DFT results

With HSE06-D3(BJ)//r²SCAN+rVV10, we obtain for GeH4 adsorbed on amorphous SiO2 with 4.1 OH per nm² (1.45 nm² cell) (remark: not checked against measurements; one patch of a glass that a learned potential made; the reference surface relaxed to a lower form; the slab has a lower form) a molecular adsorption energy (negative if bound) of -0.41 eV.
With r2SCAN meta-GGA, we obtain for a N-for-O substitution paired with a F-for-O substitution in ZrHfO4 (Pc, no. 7) (polar orthorhombic phase, Hf and Zr in alternate (001) planes, charge +2, on the O site with 2 Hf at 2.04 to 2.13 Å and 1 Zr at 2.17 Å and the O site with 2 Zr at 2.04 to 2.16 Å and 1 Hf at 2.13 Å) (remark: such values missed their lab check) an initial-state O 1s core-level binding energy shift relative to the pristine crystal for an atom 1.8 Å from the defect center of 2.18 eV, an initial-state O 1s core-level binding energy shift relative to the pristine crystal for an atom 2.5 Å from the defect center of 0.56 eV, an initial-state O 1s core-level binding energy shift relative to the pristine crystal for an atom 2.6 Å from the defect center of 0.31 eV, an initial-state O 1s core-level binding energy shift relative to the pristine crystal for an atom 2.7 Å from the defect center of 0.40 eV, an initial-state O 1s core-level binding-energy shift relative to the perfect crystal (single atom 3.2 Å from the defect center, lower value of the 2 inequivalent sites at that distance) of 0.44 eV and an initial-state ΔEB(O 1s) w.r.t. perfect crystal (one atom at r = 3.2 Å from defect center, higher-valued of 2 site types at this r) of 0.51 eV.